MgTaVPt$_3$Ge$_3$ (space group Cm)
functional: Meep, on r²SCAN with the gap of HSE06
wire-grid extinction ratio at 365 nm: 48.9 dB
wire-grid transmittance at 365 nm: 60 %

Li$_2$MgCdBi$_2$ (space group P-4m2), gap: G0W0, wavelength: 365, period: 100, width: 30, height: 150
functional: Meep, on r²SCAN+rVV10 with the gap of G0W0 from r²SCAN
wire-grid extinction ratio at 365 nm: 52.9 dB
wire-grid transmittance at 365 nm: 57 %

Ta$_2$W$_3$Si$_{10}$ (space group I4/mmm), gap: HSE06, wavelength: 365, period: 100, width: 28, height: 150
functional: Meep, on r²SCAN
wire-grid extinction ratio at 365 nm: 66.1 dB
wire-grid transmittance at 365 nm: 62 %

half-Heusler HfCoBi, gap: G0W0, wavelength: 365, period: 100, width: 30, height: 150
functional: Meep, on r²SCAN with the gap of G0W0 from r²SCAN
wire-grid extinction ratio at 365 nm: 49.3 dB
wire-grid transmittance at 365 nm: 58 %

Ca$_3$YSi$_4$ (space group Pmm2)
functional: Meep, on r²SCAN
wire-grid extinction ratio at 365 nm: 31.8 dB
wire-grid transmittance at 365 nm: 65 %

TaV$_2$P$_6$ (space group C2/m)
functional: Meep, on r²SCAN
wire-grid extinction ratio at 365 nm: 56.6 dB
wire-grid transmittance at 365 nm: 56 %

CdSb2Se2S2 (space group R-3m), gap: G0W0, wavelength: 365, period: 100, width: 30, height: 150
functional: Meep, on r²SCAN+D4 with the gap of G0W0 from r²SCAN
wire-grid extinction ratio at 365 nm: 54.3 dB
wire-grid transmittance at 365 nm: 57 %

Re$_3$OsO (space group P-3m1)
functional: Meep, on r²SCAN
wire-grid extinction ratio at 365 nm: 49.7 dB
wire-grid transmittance at 365 nm: 57 %

Sc$_2$TcAl (space group Fm-3m)
functional: Meep, on r²SCAN
wire-grid extinction ratio at 365 nm: 39.7 dB
wire-grid transmittance at 365 nm: 64 %

Ba$_2$Ir$_3$O$_9$ (space group I23)
functional: Meep, on r²SCAN
wire-grid extinction ratio at 365 nm: 8.4 dB
wire-grid transmittance at 365 nm: 74 %

Sc$_4$Ni$_2$Rh$_2$SnTe$_3$ (space group Cmm2)
functional: Meep, on r²SCAN with the gap of HSE06
wire-grid extinction ratio at 365 nm: 35.7 dB
wire-grid transmittance at 365 nm: 63 %

MoRe$_4$N$_3$ (space group P6$_3$/mmc)
functional: Meep, on r²SCAN
wire-grid extinction ratio at 365 nm: 43.9 dB
wire-grid transmittance at 365 nm: 62 %

Co5B16 (space group Pmma)
functional: Meep, on r²SCAN
wire-grid extinction ratio at 365 nm: 25.1 dB
wire-grid transmittance at 365 nm: 66 %

HgGe$_6$SiSbAs (space group Imm2)
functional: Meep, on r²SCAN
wire-grid extinction ratio at 365 nm: 49.8 dB
wire-grid transmittance at 365 nm: 59 %

CrMn4Cu2Al5Si6 (space group P4mm), gap: HSE06, wavelength: 365, period: 100, width: 27, height: 150
functional: Meep, on r²SCAN
wire-grid extinction ratio at 365 nm: 49.5 dB
wire-grid transmittance at 365 nm: 66 %

half-Heusler ZrRhBi, gap: HSE06, wavelength: 365, period: 100, width: 30, height: 150
functional: Meep, on r²SCAN with the gap of HSE06
wire-grid extinction ratio at 365 nm: 44.5 dB
wire-grid transmittance at 365 nm: 62 %